Simulation summary

1. 4H-germanium in P6_3/mmc, P63/mmc symmetry prior to optimization: DFT-r2SCAN relative energy (diamond lattice taken as zero) 11.94 meV atom⁻¹